Calculated properties

We ran DFT-HSE06 on cubic BaY2O4 (space group Fd-3m, No. 227) and found that its bulk modulus is 112 GPa. When trigonal LiSrCuF6 (space group P312, No. 149) is calculated with SevenNet-0 (machine-learned potential), the bulk modulus is 54 GPa. When tetragonal Mg2PtPd (space group P4/mmm, No. 123) is calculated with PET-OMat-S (machine-learned potential), the bulk modulus is 109 GPa. We ran DFT-PBEsol on tetragonal KNa2SbO4 (space group I-42m, No. 121) and found that its bulk modulus is 37 GPa.